First-principles data

compound, symmetry, functional, calculated band gap volume deformation potential [eV], calculated direct-gap volume deformation potential aV [eV]
LaBi₅O₉, "Cm, no. 8", r2SCAN, 3.84, 3.78